DFT results

At the WC level, ScNiC2 (space group P4/nmm) shows an energy of formation of -0.40 eV per atom. According to GGA-PBEsol, MnCN2 (space group P6_3/mmc) (at the lattice parameters of CoCN2) has a density of states within about 0.2 eV of the Fermi level of 0.619 states/eV per atom, a spin polarisation near the Fermi level of -35.64 % and a largest spin moment on one atom of 2.048 μB. At the MACE-MPA-0 (machine-learned potential) level, Sc3RuGa3Ge2 (space group P-62m) shows a bulk modulus of 97 GPa. At the r²SCAN level, KSbBr4 (space group C2/m) (remark: doubtful) shows a mean electron mass of 0.69 electron masses. At the r2SCAN+D3(BJ) level, TiTe2 (space group Pa-3) shows a net moment of 0.66 μB per atom. According to HSE06+D3, C16H28N2O2Hg (space group C2) has a density of 1.846 g/cm³, a mean distance to the nearest neighbour of 1.143 Å, a lattice constant a of 22.25 Å, a lattice constant b of 4.551 Å, a lattice constant c of 19.78 Å and a β of the conventional cell of 120.2 °. At the GGA-PBEsol level, G-phase MnAl12 ([111] axis strained by +1.5%, remaining dimensions unchanged) shows a density of states within about 0.4 eV of the Fermi level of 0.306 states/eV per atom, an energy relative to the unstrained cell of 2.124 meV/atom and a uniaxial stress, positive in tension of 2.794 GPa. According to TASK, SnSeTe (space group P1) (at the lattice parameters of GeSeTe) has a theoretical band gap of 0.61 eV. At the rVV10 level, C10H5ClF2As2OS (space group P-1) shows a hole mass (harmonic mean over directions) of 3.295 m_e. At the r²SCAN level, CsNa2AsO4 (space group I-42m) shows a mean electron mass of 0.43 electron masses. At the SOGGA level, Mg2ZrCu4Ge (space group P4/mmm) shows a volume of 15.0 Å³ per atom. According to PET-OMat-S (machine-learned potential), Pt2Ni3Pb4 (space group P3m1) has a volume of 19.6 Å³ per atom.